Mo(cyclo[CCHCHCHCH]) adsorbed on Mo/Si-terminated tetragonal MoSi2(110)
functional: rev-vdW-DF2
minimum adsorbate–surface Mo–Si distance: 2.36 angstrom
minimum Mo(ads)-Mo(surf) bond distance: 2.71 angstrom
minimum adsorbate–surface C–Mo distance: 2.18 angstrom
length of the longest Mo-C bond within the adsorbed species: 2.39 angstrom
longest carbon-carbon bond length in the adsorbate: 1.46 angstrom